Ti2Mn3Co [R-3m] by r2SCAN -> formation energy -0.19 eV/atom